Simulation summary

Crystal & Space group & System & Functional & Maximum first-shell Sc–neighbour separation r$_{max}$ [Å] & Lattice strain Δd/d$_0$ of the (001) planes [%] \\
\hline
ScTaO4 & P21/c & -2.4% biaxial strain in the (001) plane & PBE & 2.230 & 2.403 \\
ordered Sc$_{0.5}$In$_{0.5}$N & C2/m, No. 12 & +0.8% biaxial strain in the (001) plane & PBEsol & 2.302 & -0.499 \\